Calculated properties

crystal	space group	system	theory	remark	result
dried amorphous SiO2, with strained, exposed Si and 1.4 free OH per nm²	-	reaction Mo(CO)6 → Mo(CO)5* + CO, 1.45 nm² cell, gas at 10 Pa	transition-state theory on optB88-vdW//r²SCAN+rVV10	not checked against measurements; one patch of a glass that a learned potential made; the slab has a lower form	Arrhenius activation energy for desorption of the gaseous product at 250 °C 0.28 eV; log10[k_des(product) (s⁻¹)] at 250 °C 12.4
Si(100)-(2×1) surface with every surface dimer terminated by one H per atom	-	etch step (*Ge)2(*SiH)SiH + H(g) → (*Ge)2SiH2 + *SiH• (H• breaking the Si-Si dimer bond; Ge in place of two of the site's Si neighbours), 1.18 nm² cell	HSE06-D3(BJ)//r²SCAN+rVV10	not checked against measurements	reaction energy relative to the separated reactants -1.25 eV
monoclinic hafnium dioxide	-	O_i-O_i complex, charge +1, at a 3-fold site of O, C1 symmetry, local vibrational mode: the 2nd highest of 2	r2SCAN	its lab check passed, but had no case like this	Δω_harm (¹⁶O → ¹⁸O at both defect O atoms) -24.2 cm⁻¹
indium gallium zinc oxide	P2/m	Os_Ga defect, with its cations ordered, in its lowest form at each charge	HSE06	not checked against measurements	(2+/3+) level relative to the valence band maximum 1.06 eV; ∂(ε(+3/+2) − E_VBM)/∂P -37 meV/GPa; pressure dependence of the (+3/+2) level depth below EC, d(EC − ET)/dP 60 meV/GPa
AlCl3 on Si0.5Ge0.5(100) with mixed Si–Ge dimers, OH on the Si end and H on the Ge end, on alternate sides of the row	-	coverage 0.82 per nm², intact	r²SCAN+rVV10	one random arrangement of the alloy	deformation energy of the substrate 0.26 eV; energy cost of distorting the adsorbate from its free geometry to its adsorbed geometry 0.41 eV; interaction energy of the strained adsorbate and surface in the distortion/interaction analysis -2.56 eV; nonlocal vdW term of the adsorption energy -0.31 eV; ZPE change on adsorption 0.03 eV; highest harmonic vibrational frequency of the adsorbate 568 cm⁻¹
fcc Cu(111) / Sc-terminated C15 Al2Sc(111) junction	-	listed from the bottom up, matched at 4:1 surface cells, strained by up to 2.8%, close-packed rows parallel	RPBE	the same calculation in r2SCAN missed its lab check; an idealized interface	work of adhesion of Al2Sc on Cu 2.40 J/m2
B on N's site beside a vacancy of N in free-standing monolayer h-BN	-	-	HSE06	such sites, shapes and spins missed their lab check	net spin magnetic moment (q = +1) 0.0 μ_B; net spin magnetic moment (q = 0) 1 μ_B; net spin magnetic moment (q = -1) 0.0 μ_B
reaction HMe-amd* → Me-amd* + H* on Co/Si-terminated CoSi(100)	-	HMe-amd: N,N'-dimethylacetamidine, Me-amd: N,N'-dimethylacetamidinate	optB88-vdW//rev-vdW-DF2	the same calculation in rev-vdW-DF2 missed its lab check	intrinsic activation energy of the surface step, from the adsorbed reactant 0.67 eV; saddle-point energy with respect to the gaseous reactant -1.24 eV
HfF(NH3) → HfF + NH3 (gas phase)	-	-	ωB97M-V//ωB97X-D3(BJ)	not checked against measurements	dissociation energy at 0 K 0.85 eV
amorphous indium gallium zinc oxide with an atomic ratio of In:Ga:Zn = 2:1:3	-	O atom (bonded to 3 In and 1 Ga; 3.97 Å from the defect) at an O vacancy (charge +2; the missing O was bonded to 2 In and 1 Zn; nearest metals Zn at 2.1 Å, In at 2.2 Å, In at 2.3 Å, In at 3.3 Å and Zn at 3.5 Å)	r2SCAN	such values missed their lab check; a learned potential made the glass	¹⁷O QCC (C_Q) 2.69 MHz; electric-field-gradient (EFG) asymmetry η 0.50
a-In-Ga-Zn-O (In:Ga:Zn = 5:1:6) containing an O_i defect	-	at a site where it rests at charge 0 as a peroxide ion, with O bonded to Ga at 1.88 Å, In at 2.37 Å, and O bonded to Zn at 2.01 Å, Zn at 2.12 Å, In at 2.36 Å, Fermi level at the conduction band minimum, against ½O2	r2SCAN	a learned potential made the glass; not checked against measurements, and a related check on crystals missed; a single hole may be bound too weakly; one site in one model; includes a lasting rearrangement of the glass	formation energy of the defect in the -1 charge state 0.11 eV
O vacancy near the interface of an amorphous HfO2 layer on a WSe2 monolayer	-	4.2 Å into the amorphous HfO2 from interface 2, at a site bonded to 3 Hf	HSE06+D3(BJ)	one site in one model; this method missed its lab check	A_iso(177Hf) of the atom with the highest spin population, q = +1 204.5 MHz
dinickel silicide(101) surface	Pnma	outer planes as cut: Ni/Si/Ni/Ni at depths of 0.0/0.3/0.5/0.6 Å, axes: 5.0 × 3.7 × 7.0 Å	rev-vdW-DF2	not checked against measurements	surface energy 2.12 J/m2
amorphous indium gallium zinc oxide with an atomic ratio of In:Ga:Zn = 1:1:2	-	Zn atom (neighbours O at 1.97, 2.01, 2.01 and 2.05 Å; H at 1.76 Å; nearest metal Zn at 2.97 Å; 1.76 Å from the defect) at interstitial H (charge 0; as H on metal; nearest metals Zn at 1.8 Å, Zn at 2.4 Å, Zn at 2.4 Å, Zn at 2.7 Å and Zn at 3.1 Å)	LAK on r²SCAN geometries	a learned potential made the glass; this form is never the stable one in HSE06	s-channel spin population in the atom's projector augmented-wave sphere -0.014 electrons; atomic p spin population (PAW sphere) -0.003 electrons; nd↑ − nd↓ in the atom's PAW sphere 0.081 electrons
ScCp3 adsorbed on bare Cu(111)	-	coverage 1.14 per nm², intact	r²SCAN+rVV10	partly dissociated, with a bond stretched by over 18%	net QTAIM charge of the adsorbate -0.02 e; ΔWF on adsorption -1.60 eV
polar orthorhombic Hf0.5Zr0.5O2 (space group 29) with cation-site La at 6.25% and compensating O vacancies on 1.56% of the O sublattice	-	clamped to the polar phase's (001) plane at -2% biaxial strain, in its own lowest orientation, one quasi-random Hf15Zr15La2O63 cell	r²SCAN+rVV10	-	volume/cation 34.06 Å³; mean in-plane stress (tensile positive) -1.0 GPa
amorphous indium gallium zinc oxide with an atomic ratio of In:Ga:Zn = 10:1:1	-	O atom (bonded to 4 In at 2.11 to 2.57 Å), defect-free, quenched sample 1	LAK on r²SCAN geometries	such values missed their lab check; a learned potential made the glass	¹⁷O QCC (C_Q) 1.85 MHz
aqueous-phase [Ni(C2H6O7P2)(H2O)4]	-	octahedral, triplet, ligand bound by 2 phosphoryl O, protonated at alcohol O and phosphoryl O ×2; ligand, in any protonation state: 1-hydroxyethane-1,1-diphosphonate	ωB97M-V/SMD//B3LYP-D4 with no outer waters	-	IAO charge on Ni 1.39 e; intrinsic atomic orbital charge on the 1-hydroxyethane-1,1-diphosphonate ligand -1.60 e; mean IAO partial charge on the H₂O ligands 0.05 e; max q_IAO(H) 0.435 e; spin population at the Ni center 1.78
hydroxylated (0001) surface of α-Al2O3 with a bridging OH density of 15.3 nm⁻²	-	surface O atom (bonded to H and 2 Al, and to B of the adsorbate; donating 2 H bonds to O; 0.2 Å above the adsorbate-free surface's top heavy atom) beside intact adsorbed BF3, coverage 0.73 per nm²	r²SCAN ΔSCF on r²SCAN+rVV10 geometries	its lab check passed, but had no case like this	O 1s core-electron binding energy (CEBE) from the adsorbate-free substrate's vacuum level on a scale anchored to one measured line 537.23 eV; binding energy offset of the oxygen 1s photoemission peak from the substrate's own peak 2.99 eV; ΔBE_initial(O 1s) vs. substrate peak 2.23 eV; O 1s final-state shift vs. the substrate line 0.76 eV
fluorinated (111) surface of cubic bixbyite In2O3, 3.4 F atoms/nm²	-	reaction InH2* + F* + H2(g) → InH3* + HF(g) at a top In atom (originally bonded to 3 O and 3 F), 1.78 nm² cell	rev-vdW-DF2//r²SCAN+rVV10	not checked against measurements; a state may be metastable	reaction energy ΔE for taking up the ligand 1.45 eV
(Ga + Cl)-doped rutile TiO2 (8-f.u. cell, 1 Ti replaced with Ga, 1 O replaced with Cl)	-	lowest arrangement found, stress-free, space group Cm	r²SCAN+rVV10	not checked against measurements	O contribution to the valence band maximum 0.92; Cl contribution to the valence band maximum 0.07; Ti character of the CBM 0.90; O character of the CBM 0.08
amorphous Si2N2O with 1.7 NH2, 3.4 OH and 3.4 NH per nm²	-	PH3 adsorbed, 1.18 nm² cell, gas at 10 Pa	transition-state theory on HSE06-D3(BJ)//r²SCAN+rVV10	not checked against measurements; one patch of a glass that a learned potential made; the slab has a lower form	log10(θ) at adsorption-desorption equilibrium for the intact molecule, 250 °C, reactions ignored -7.0
gaseous GaBr	-	name: gallium monobromide	ωB97M-V//ωB97X-D3(BJ)	-	Br 4p AO contribution to the ionized MO (vertical ionization) 49 %; Ga 4s AO contribution to the ionized MO (vertical ionization) 35 %; Ga 4p AO contribution to the ionized MO (vertical ionization) 13 %; root-mean-square radius of the orbital emptied on vertical ionisation 2.0 Å
reaction of NH3(aq) with the low-k SiOCH model cluster Si(CH3)3-OSiH3 that cleaves the Si–O bond	-	3 further explicit waters, etchant at 1 mol/L, associative path	B3LYP-D4/C-PCM	this method missed its lab check	increase in Gibbs energy at 25 °C across the pair of points setting the barrier in ωB97M-V 112.9 kJ/mol
4H-SiC	P63mc	vacancy of Si next to a vacancy of Si, on the quasi-cubic site of Si and the quasi-cubic site of Si, net spin 2 μB at charge 0 and 3 μB at charge -1	HISS	the same atoms are lower as another defect; the spin is unsure; may be a broken-symmetry spin state; such values missed their lab check	vertical PL energy, conduction band electron captured by the defect at q = 0 1.06 eV; vertical photoionization energy for electron emission from charge state -1 2.09 eV; vertical emission energy for radiative hole capture at charge state -1 1.59 eV; vertical optical ionization energy, hole to the valence band, initial charge state 0 2.62 eV
pair of neutral Kr and Ir atoms in vacuum	-	lowest electronic state found	scalar-relativistic r²SCAN	-	energy of the second-lowest electron configuration found relative to the lowest at r = 2 Å 0.55 eV; energy of the second-lowest electron configuration found relative to the lowest at r = 2.2 Å 0.32 eV; energy of the second-lowest electron configuration found relative to the lowest at r = 2.4 Å 0.09 eV; energy of the second-lowest electron configuration found relative to the lowest at r = 2.6 Å 0.06 eV; energy of the second-lowest electron configuration found relative to the lowest at r = 2.8 Å 0.05 eV
gas-phase metathesis Si(CH3)3(N(CH3)2) + SiH2Cl2 → SiCl(CH3)2(N(CH3)2) + SiH2ClCH3	-	-	r²SCAN-D4//ωB97X-D3(BJ)	not checked against measurements	ΔrH(298 K) -35.6 kJ/mol
the aqueous cleavage of the Si-Sn bond of SiH3-SnH3 (a cluster model of SiGeSn) by HF2⁻	-	3 further explicit waters, etchant at 1 mol/L, associative path	r²SCAN-D4/SMD//B3LYP-D4	this method missed its lab check	ΔG(separated reactants → reactant complex) at 25 °C 29.0 kJ/mol; Gibbs free energy of the first transition state (Si-F bond formation) relative to the separated reactants at 25 °C 55.3 kJ/mol; free energy of intermediate 1 (adduct) at 25 °C with respect to the separated reactants 35.8 kJ/mol; G_rel of intermediate 2 after bond scission and attachment of a new group to the center (25 °C, reference: separated reactants) 25.6 kJ/mol; relative free energy ΔG of the bond-cleaved intermediate Int3 bearing a new group on the centre at 25 °C (separated reactants taken as zero) 26.6 kJ/mol; Gibbs free energy of the fourth transition state (H transfer) relative to the separated reactants at 25 °C 34.0 kJ/mol
(0001) surface of β-Si3N4 with 6.0 OH and 6.0 NH groups per square nanometre	-	reaction O-[C4H12NSi]* + HfCl4 → O-HfCl3* + [C4H12NSi]Cl at a full inhibitor layer of bis(dimethylamino)dimethylsilane (bound by SiMe2(NMe2)2 + H* → SiC4H12N* + C2H7N; 2.0 per nm²), less one molecule per cell,, 1.50 nm² cell, gas at 10 Pa	transition-state theory on HSE06-D3(BJ)//r²SCAN+rVV10	not checked against measurements; the slab has a lower form; with estimated vibrations	lg(k/s⁻¹) for the reaction starting from the adsorbed state, 250 °C -23.5
the gas-phase dissociative ionization e⁻ + GeCl2Br2 → GeCl2Br + Br⁺ + 2 e⁻	-	-	r²SCAN-D4//ωB97X-D3(BJ)	not checked against measurements	thermodynamic energy threshold E_thr at 0 K 14.89 eV
adsorbed Mn cluster of size n = 5 on Ru(0001)	-	lowest heaped or upright form	r²SCAN+rVV10	-	shortest Mn-Mn distance in the cluster 2.54 Å; shortest bond length to surface Ru 2.50 Å; Q_Bader of the cluster 1.71 e; cluster-projected net spin moment, Hirshfeld scheme 5.3 μ_B; adhesion energy from a single-point free-cluster reference at the supported geometry (positive if bound) 11.73 eV
Sn substitutional at the Se site of freestanding single-layer 1T-PtSe2	-	-	HSE06	a hybrid suits the metal reservoir poorly; not checked against measurements	formation energy when neutral (from α-Sn and solid Se) 1.62 eV